Calculated properties

Within DFT (LDA), a substitutional aluminum impurity at the zinc site (Al_Zn) in Au2CaGa2Zn2 (No. 166) (1 out of 8) (remark: doubtful: it includes the strain energy of another functional's geometry) is found to have a substitution energy of -0.42 eV.

Co2Fe4SiSn (No. 115) was studied in DFT (PBEsol), where its D(E) averaged from about 0.4 eV below to about 0.4 eV above EF equals 0.738 states/eV per atom, its near-EF spin polarization equals -15.21 % and its largest single-site spin moment (m_max) equals 2.761 μB.